Computed values

compound	space group	case	functional	remark	result
NbWMo	I4mm	(100) facet, thickness t = 11.1 Å	PET-MAD-S 1.6 (machine-learned potential)	-	surface energy σ 3.37 J m⁻²
Mg4Si4SeO11	P1	mid pair	HSE06	-	minimum Se–Se separation 3.528 Å
Au8In	C2/m	-	PBEsol	-	lattice constant a 9.561 Å; lattice parameter b 8.689 Å; cell length c 4.182 Å; mass density 17.94 g/cc; mean distance to the closest neighbouring atom 2.867 Å; angle β between the conventional lattice vectors a and c 115.7 deg
Zr5Pt3	P6_3/mcm	-	r2SCAN+rVV10+SOC	-	electronic density of states near the Fermi level (within about 0.4 eV) 0.893 states/eV per atom
Ti5Au2Al	I4/mmm	(100) facet, thickness t = 4.0 Å	HSE06	-	calculated band gap E_g 0.00 eV
Sc2Rh4Pt2B	I4/mmm	-	HSE06	doubtful: it includes the strain energy of another functional's geometry	formation energy -1.06 eV per atom
L12 Ni3Ge	-	(111) facet, thickness t = 8.1 Å	LDA	doubtful	E_vac − E_F 5.23 eV
In4Al3P6As	R3m	neutral vacancy on the indium sublattice (VIn) (site 2 of 4), calculated in a cell of 42 atoms	PBEsol+D3(BJ)	-	calculated energy gap between occupied and unoccupied states 0.000 eV